Calculated properties

- Na2TaNbO6 [P4/mmm], +3.38% shear strain between [001] and [100]: DFT-PBE (remark: doubtful) average electron effective mass 0.40 m_e
- Lu3InN4 [I4/mmm]: PET-OMAD-S (machine-learned potential) bulk modulus B_0 124 GPa
- 2H-SnS2 [P-3m1], -2% uniaxial strain along [11-20]: GLLB-SC calculated E_g 2.31 eV; vs measured: unstrained SnS2 (hexagonal, P-3m1): band gap = 2.3 eV
- MgNiO2 [C2/m]: DFT-PBEsol (remark: not the ground state) maximum site-projected spin moment 1.534 Bohr magnetons